Computed values

The reaction Hf(NMe2)4 → Hf(NMe2)3* + NMe2* (Hf(NMe2)4 = tetrakis(dimethylamido)hafnium) at a full inhibitor layer of hexanethiol (bound by HexSH → C6H13S* + ½ H2; 6.1 per nm²) on Cu (111), bare (in-plane cell area 1.48 nm²) was studied in r2SCAN+rVV10 (remark: not checked against measurements; a surface atom is drawn up, over an unknown barrier; from a constrained structure, not a true saddle; its electronic state is in doubt), where its TS energy relative to separated reactants equals 3.55 eV and its activation barrier from the adsorbed state equals 4.03 eV.

The reaction [CHO2]* + MoO2Cl2 → Cl* + [CHO2]MoO2Cl at a full inhibitor layer of HCOOH (bound by HCOOH + NH2* → CHO2* + NH3; 4.3 per nm²), less one molecule per cell, on a-Si3N4 with 4.3 NH2/nm² and 4.3 NH/nm² (in-plane cell area 1.16 nm²) was studied in ωB97M-V//r2SCAN+rVV10 (remark: not checked against measurements; an unconfirmed saddle; its edge-sharing tetrahedra may be unusually reactive; one patch of a glass that a learned potential made; the slab has a lower form), where its TS energy relative to separated reactants equals 0.58 eV and its activation barrier from the adsorbed state equals 1.82 eV.

Within optB88-vdW//r2SCAN+rVV10, the reaction [C2H5S2]* + MoO2Cl2 → Cl* + [C2H5S2]MoO2Cl at a full inhibitor layer of 1,2-ethanedithiol (bound by ethanedithiol + OH* → C2H5S2* + H2O; 2.7 per nm²), less one molecule per cell, on amorphous Al2O3 surface with an OH density of 7.2 nm⁻² (in-plane cell area 1.11 nm²) (remark: not checked against measurements; one patch of a glass that a learned potential made; the slab has a lower form) is found to have a TS energy relative to separated reactants of -0.78 eV, an activation barrier from the adsorbed state of 0.73 eV, a ΔE_rxn (separated reactants → adsorbed products) of -1.38 eV and a reaction energy between isolated reactants and isolated products of -0.15 eV.

The reaction O-H* + HfCp(NMe2)3 → O-Hf(C5H5)(NMe2)2* + HNMe2 (HfCp(NMe2)3 = (cyclopentadienyl)tris(dimethylamido)hafnium) at a full inhibitor layer of isopropanol (bound by iPrOH + OH* → C3H7O* + H2O; 5.0 per nm²), less one molecule per cell, on amorphous HfO2 surface with an OH density of 6.7 nm⁻² (in-plane cell area 1.19 nm²) was studied in optB88-vdW//r2SCAN+rVV10 (remark: not checked against measurements; from a constrained structure, not a true saddle; one patch of a glass that a learned potential made), where its TS energy relative to separated reactants equals 3.37 eV, its activation barrier from the adsorbed state equals 4.32 eV and its shift of the transition-state energy by the inhibitor, inhibited less uninhibited surface, each at its best site equals 5.11 eV.

Within PBE0-D3(BJ) on r2SCAN+rVV10 geometries, the reaction Si-O + CH3OH → Si-OCH3 + H-O of one molecule with one Si-O bond in a-SiO2 (mean from a sample of 3 typical bonds) (remark: barely checked against measurements; a learned potential made the glass; probably about 0.2 eV too low, to judge by coupled cluster on molecules) is found to have a relative TS energy ΔETS (w.r.t. the gas-phase reactant and guest-free glass) of 1.38 eV and an ETS − E(lowest state of the molecule beside the bond) of 1.55 eV.

Within r2SCAN+rVV10, the reaction Mo(C6H6)2 → C12H11Mo* + H* (by C-H scission) at a full inhibitor layer of aniline (bound by aniline → C6H6N* + ½ H2; 2.0 per nm²), less one molecule per cell, on W (110), bare (in-plane cell area 1.48 nm²) (remark: not checked against measurements; a structure isn't fully relaxed; an unconfirmed saddle) is found to have a TS energy relative to separated reactants of -3.99 eV and a shift of the transition-state energy by the inhibitor, inhibited less uninhibited surface, each at its best site of -0.14 eV.

Within optB88-vdW//r2SCAN+rVV10, the reaction HfCl4 → HfCl3* + Cl* at a full inhibitor layer of methanethiol (bound by MeSH → CH3S* + ½ H2; 6.3 per nm²), less one molecule per cell, on Ru (0001), bare (in-plane cell area 1.57 nm²) (remark: not checked against measurements; an unconfirmed saddle; the inhibitors move aside, over an unknown barrier) is found to have a TS energy relative to separated reactants of -1.22 eV, an activation barrier from the adsorbed state of 0.34 eV and a shift of the transition-state energy by the inhibitor, inhibited less uninhibited surface, each at its best site of 1.03 eV.

The reaction P-O + H2O → P-OH + H-O of one molecule with one P-O bond in P-doped silica glass (PSG, atomic P/Si = 1/8, Si32P4O74 supercell) (one site chosen for a low-lying TS, bond length 1.56 Å, attacked P neighbors: 4 O, leaving O neighbors: 1 P + 1 Si, P–O–Si angle: 153°) was studied in r2SCAN on r2SCAN+rVV10 geometries (remark: barely checked against measurements; the glass is a bond-switching model; other bonds change too; probably about 0.2 eV too low, to judge by coupled cluster on molecules; the highest of 2 saddles; the H passes by way of another atom; a higher saddle may lie on the way), where its relative TS energy ΔETS (w.r.t. the gas-phase reactant and guest-free glass) equals 1.00 eV and its ETS − E(lowest state of the molecule beside the bond) equals 1.37 eV.

The reaction MoOCl4 → MoOCl3* + Cl* at a full inhibitor layer of bis(dimethylamino)dimethylsilane (bound by SiMe2(NMe2)2 → SiC6H17N2* + ½ H2; 2.0 per nm²), less one molecule per cell, on Mo (110), bare (in-plane cell area 1.54 nm²) was studied in optB88-vdW//r2SCAN+rVV10 (remark: not checked against measurements), where its TS energy relative to separated reactants equals -5.98 eV and its activation barrier from the adsorbed state equals 0.05 eV.

Within r2SCAN+rVV10, the reaction N-H* + MoOF4 → N-MoOF3* + HF on AlN(0001) with 3/4 ML NH2 and 1/4 ML NH3 on the top-layer Al atoms (in-plane cell area 1.00 nm²) (remark: this method missed its lab check on barriers; an unconfirmed saddle; other bonds change too; the polar slab has an unscreened field; the saddle may be that of another motion) is found to have a TS energy relative to separated reactants of -0.42 eV.

The reaction Si-O + HCl → Si-Cl + H-O of one molecule with one Si-O bond in 7 at.% F-doped silica glass (SiOF) modeled as Si36F8O68 (lowest identified by screening such bonds) was studied in r2SCAN on r2SCAN+rVV10 geometries (remark: barely checked against measurements; the glass is a bond-switching model; probably about 0.2 eV too low, to judge by coupled cluster on molecules), where its relative TS energy ΔETS (w.r.t. the gas-phase reactant and guest-free glass) equals 1.11 eV.